Simulation summary

With HISS, we obtain for Nb4Se3S5 (P3m1) a calculated energy gap of 0.00 eV.
Experimentally, LaAlO3 (perovskite, R-3c) has a band gap of 5.6 eV. With r²SCAN, we obtain for cubic LaAlO3 (Pm-3m) a calculated energy gap of 4.01 eV.